Simulation summary

1. Cr2CO (No. 63): HSE06 hybrid DFT magnetic moment per atom 1.30 μB/atom
2. Ti2CrZn (No. 123), tantalum at the titanium position (TaTi), 1-in-16 replacement: r2SCAN meta-GGA lattice parameter a 3.093 Å, cell parameter along the c axis 6.128 Å, avg. dopant–NN distance (14 neighbors) 2.857 Å, relative change in volume per atom 0.255 %